First-principles data

La3YSc3Se8 (R-3m) | r²SCAN+rVV10 | formation energy -2.1 eV/atom